CdHg2S3 (space group I-4m2); HSE06; calculated band-gap energy: 0.90 eV
WMnAl2O8 (space group Cmmm), Ga dopant on an Al site, substituted fraction x = 1/4; r2SCAN+rVV10; total magnetic moment per cell: 6 μ_B; maximum local spin moment: 2.594 μ_B
uranium oxysulphide (space group P4/nmm), As dopant on a S site, substituted fraction x = 1/8; PBEsol; total magnetic moment per cell: 14.35 μ_B; maximum local spin moment: 1.536 μ_B
Ga2Au2Y (space group P4/nmm), (100) surface, d_slab = 10.6 Å; optB86b-vdW; work function φ: 4.55 eV
HgCd2S2Te (space group Imm2); DD-PBE0; calculated widest band gap in the vicinity of the Fermi level: 0.808 eV; calculated E_gap (HOMO-LUMO): 0.808 eV
ordered LaRh2Ge1.5Si0.5 (space group P-4m2), Au dopant on a Rh site (site 1 of 3), substituted fraction x = 1/16; HSE12s; density of states N(E) averaged over approximately E_F ± 0.4 eV: 0.493 states/eV per atom
In4AgZr5 (space group P4/mmm); r2SCAN+SOC; density of states N(E) averaged over approximately E_F ± 0.4 eV: 0.627 states/eV per atom
Ti4Mo3 (space group Cm), (010) surface, 4.7 Å film; HSE06 (remark: doubtful: it includes the strain energy of another functional's geometry); surface energy per unit area: 2.52 J/m^2
Zr3Hf2BN4 (space group C2/m); r2SCAN; theoretical density: 9.409 g/cm³; mean nearest-neighbour (NN) spacing: 2.275 angstrom; cell parameter a: 10.34 angstrom; b-axis length: 4.598 angstrom; cell length c: 7.317 angstrom; β (conventional cell): 134.9 deg
MgZn3S3Se (space group P3m1), (11-20) surface, 3.9 Å film; LDA (remark: doubtful: it includes the strain energy of another functional's geometry); surface energy per unit area: 0.57 J/m^2
PtMoVTi (space group F-43m); r2SCAN; density of states N(E) averaged over approximately E_F ± 0.2 eV: 1.056 states/eV per atom; mean Fermi velocity ⟨v_F⟩: 2.527 10⁵ m/s
CdZn5SSe5 (space group P3m1), neutral Se vacancy (site 5 of 5), 36-atom cell, from the pure elements; r2SCAN+D3(BJ); ΔE_f: 3.71 eV
Pd4HfMg3 (space group I4/mmm); PBEsol; density of states N(E) averaged over approximately E_F ± 0.4 eV: 0.533 states/eV per atom
Mo13W2 (space group P-1), (100) surface, d_slab = 10.2 Å; PBEsol; work function φ: 4.08 eV
GaNbZr (space group I4/mmm), (100) surface, d_slab = 3.8 Å; r2SCAN+SOC; density of states N(E) averaged over approximately E_F ± 0.2 eV: 1.302 states/eV per atom
Ru2IrO6 (space group P-3m1), (10-10) surface, 11.9 Å film; HSE06 (remark: doubtful); calculated band-gap energy: 0.23 eV
IrGe4 (space group P3_121), Pt dopant on a Ge site (site 2 of 3), substituted fraction x = 1/24; r2SCAN+rVV10+SOC; density of states N(E) averaged over approximately E_F ± 0.4 eV: 0.261 states/eV per atom
Ra2CaPtO6 (space group Fm-3m); HSE06 (remark: doubtful: the cells may differ in a second way, such as a distortion that only some of them made, so their differences needn't come from the stated change); density of states N(E) averaged over approximately E_F ± 0.4 eV: 0.610 states/eV per atom
Nb2CSb (space group R-3m), neutral missing Sb atom, supercell of 28 atoms; HSE06; density of states N(E) averaged over approximately E_F ± 0.4 eV: 0.538 states/eV per atom
Rh4Sc (space group I4/m), (110) surface, d_slab = 4.3 Å; PBEsol; work function φ: 4.62 eV
Hf3P (space group Cmcm), neutral H interstitial, 24-atom cell, Hf-rich; r2SCAN+SOC (remark: doubtful: it includes the strain energy of another functional's geometry); ΔE_f: -0.52 eV
strontium nitride hydride (space group Fd-3m); MS2; cell volume per atom: 19.7 Å³ per atom
Fe3Ru3V2 (space group R3m), Ti dopant on a vanadium site (14-fold site), substituted fraction x = 1/8; PBEsol; density of states N(E) averaged over approximately E_F ± 0.4 eV: 0.822 states/eV per atom; spin polarization around the Fermi energy: -2.31 %; total magnetic moment per cell: 35.68 μ_B; maximum local spin moment: 2.923 μ_B
ordered Cs1.5Rb0.5KBi (space group P3m1), Na dopant on a Rb site, substituted fraction x = 1/4; PBEsol; density of states N(E) averaged over approximately E_F ± 0.4 eV: 0.760 states/eV per atom
orthorhombic NiTiSi (space group Pnma), neutral Si-on-Ni antisite, supercell of 24 atoms; SOGGA; density of states N(E) averaged over approximately E_F ± 0.4 eV: 0.585 states/eV per atom
Ga6PAs4Sb (space group Cm), neutral missing Ga atom (site 1 of 6), supercell of 36 atoms; r2SCAN; avg. 1NN radial relaxation around the defect (+ outward, − inward): -0.304 angstrom; largest displacement of a host atom: 0.701 angstrom
In4IrBa (space group Pmma), Ga dopant on an In site (next to 2 Ir), substituted fraction x = 1/16; r2SCAN; substitutional energy: -0.34 eV
CoCr2SSe3 (space group P1), neutral Se vacancy (site 2 of 3), 28-atom cell, from the pure elements; r2SCAN (remark: doubtful: it includes the strain energy of another functional's geometry); ΔE_f: 2.94 eV
In2ZnLa3 (space group P4/mmm); WC (remark: without LO-TO splitting); top zone-centre optical mode: 123 cm^-1
AuLaO (space group R-3m), (11-20) surface, d_slab = 8.1 Å; HSE06; mean nearest-neighbour (NN) spacing: 2.469 angstrom; separation of the film's two opposite outermost atomic planes: 6.527 angstrom; minimum interatomic distance: 2.274 angstrom
Fe2EuP2 (space group I4/mmm), (101) surface, d_slab = 10.6 Å; PBEsol; work function φ: 4.75 eV
SnAl5CaBa4 (space group P-6m2), neutral interstitial Ba, 33-atom simulation cell, with respect to the elemental phases; PBEsol; ΔE_f: 2.05 eV